4H-SiC, Sr(C), 2a site, CN = 4 (Si), d_avg = 1.89 Å by HSE06 (remark: a lower state may be missing) -> zero-phonon line for electron capture in charge state +3 1.60 eV, dFC (electron capture, initial charge state +3) 0.25 eV, average phonon energy for electron capture in charge state +3 75 meV, lower-bound Huang-Rhys factor for capture of an electron by the defect with charge +3 3.3, classical ΔEb for nonradiative electron capture at charge +3 1.86 eV, PL band maximum ħω_max for radiative capture of a CBM electron in charge state +3 1.35 eV
polar orthorhombic ZrO₂, Ti(Zr) by DD-RSH-CAM (remark: this method missed its lab check on levels) -> zero-phonon line (ZPL) for hole capture at q = -1 4.14 eV, Franck-Condon shift dFC for capture of a hole by a center of charge -1 1.29 eV, ⟨ħω⟩ (h⁺ capture, initial q = -1) 69 meV, HR factor S, lower limit (h⁺ capture, charge state -1) 18.8, crossing-point barrier for nonradiative multiphonon hole capture by the center in charge state -1 1.57 eV, PL band maximum ħω_max for radiative capture of a VBM hole in charge state -1 2.85 eV
triclinic ordered Hf₀.₅Zr₀.₅O₂ in P-1, triclinic, Cu(Hf), chemically ordered alloy by r²SCAN with HSE06 band edges (remark: this method missed its lab check on levels) -> zero-phonon line for electron capture in charge state -1 3.47 eV, dFC (electron capture, initial charge state -1) 0.94 eV, average phonon energy for electron capture in charge state -1 52 meV, classical ΔEb for nonradiative electron capture at charge -1 1.71 eV, full width at half maximum of the emission band at 300 K for electron capture at charge -1 0.59 eV
zinc-blende BN, Wᵢ by r²SCAN with HSE06 band edges (remark: a lower state may be missing; not converged with the cell's size) -> zero-phonon line for electron capture in charge state +1 3.20 eV, dFC (electron capture, initial charge state +1) 0.54 eV, average phonon energy for electron capture in charge state +1 133 meV, lower-bound Huang-Rhys factor for capture of an electron by the defect with charge +1 4.0, classical ΔEb for nonradiative electron capture at charge +1 3.30 eV, full width at half maximum of the emission band at 300 K for electron capture at charge +1 0.63 eV
cubic MgO in Fm-3m, cubic, Sn(Mg) by r²SCAN with HSE06 band edges -> zero-phonon line (ZPL) for hole capture at q = 0 4.36 eV, Franck-Condon shift dFC for capture of a hole by a center of charge 0 1.21 eV, ⟨ħω⟩ (h⁺ capture, initial q = 0) 76 meV, HR factor S, lower limit (h⁺ capture, charge state 0) 15.9, crossing-point barrier for nonradiative multiphonon hole capture by the center in charge state 0 2.05 eV, emission FWHM at 300 K for hole capture in charge state 0 0.75 eV
β-Si₃N₄, Ir(Si) by HSE06 -> zero-phonon line for electron capture in charge state 0 3.02 eV, dFC (electron capture, initial charge state 0) 0.73 eV, average phonon energy for electron capture in charge state 0 106 meV, lower-bound Huang-Rhys factor for capture of an electron by the defect with charge 0 6.8, classical ΔEb for nonradiative electron capture at charge 0 1.80 eV, PL band maximum ħω_max for radiative capture of a CBM electron in charge state 0 2.29 eV